ωB97X-D3(BJ) gives the pre-reactive complex for gas-phase ligand exchange between SiCl(CH3)3 and BH3 to form SiHCl(CH3)2 and BH2CH3 (singlet) a Si-C bond length (bond that breaks during the reaction) of 1.85 angstrom, a Mayer bond index of the Si-C bond that the reaction cleaves of 1.18, a B-H bond length (bond that breaks during the reaction) of 1.20 angstrom, a Mayer bond index of the B-H bond that the reaction cleaves of 0.95, a separation of the silicon and hydrogen atoms between which the reaction forms a bond of 3.14 angstrom and a MBO(Si–H) for the bond formed during the reaction of 0.00.